r²SCAN predicts that HfRh<sub>5</sub> (#65) (biaxial ε<sub>∥</sub> = -1.5%, (100) plane) (remark: doubtful) has a strain energy of 8.129 meV/atom. mBJ gives Ag<sub>2</sub>ScAlO<sub>4</sub> (#166) (remark: doubtful) a directional harmonic mean hole mass ⟨1/m<sub>h</sub>*⟩⁻¹ of 1.371 m_0. SCAN+rVV10 gives Mg<sub>4</sub>ZnGa (#123) (uniaxially strained by +3% along [100]) a calculated electronic band gap of 0.0 eV. HSE predicts that CaCuO2 (P21/m) has a density of states within about 0.2 eV of the Fermi energy of 0.163 states/eV per atom. r²SCAN+rVV10 gives MoO<sub>3</sub> (#63) (+1% [010] uniaxial strain, lateral dimensions fixed) a mean distance to the closest neighbouring atom of 1.793 Å, a minimum distance from Mo to its nearest neighbors of 1.669 Å and a longest Mo bond length in the first coordination shell of 1.669 Å. DFT-LDA predicts that TiNi2Si6 (P-3m1) has a calculated electronic band gap of 0.0 eV. MACE-MPA-0 (machine-learned potential) gives TiWRu<sub>3</sub>Co<sub>3</sub> (#115) a compression modulus of 251 GPa. HSE gives In<sub>5</sub>AlP<sub>4</sub>Sb<sub>2</sub> (#8) (uniaxially strained by -1% along [010]) a calculated direct gap E<sub>g</sub>,dir of 0.403 eV. r²SCAN gives Pb<sub>3</sub>MgSe<sub>4</sub> (#166) (uniaxially strained by -0.75% along [1-100]) an a-axis length of 4.210 Å, a unit-cell parameter c of 42.21 Å, a calculated density of 7.360 g cm⁻³, a mean distance to the closest neighbouring atom of 2.962 Å, a minimum distance from Pb to its nearest neighbors of 3.049 Å and a longest Pb bond length in the first coordination shell of 3.093 Å. GGA-PBEsol predicts that Sc<sub>3</sub>C<sub>2</sub> (#164) has a compression modulus of 72 GPa. r²SCAN predicts that Pb<sub>2</sub>Cd<sub>2</sub>S<sub>3</sub>Te (#99) (remark: doubtful: the gap is so narrow that the bands may be inverted) has a directional harmonic mean hole mass ⟨1/m<sub>h</sub>*⟩⁻¹ of 0.151 m_0. optB88-vdW gives Ta<sub>4</sub>VMn<sub>5</sub> (#123) (+2% biaxial strain parallel to (001), zero out-of-plane strain) a calculated electronic band gap of 0.0 eV.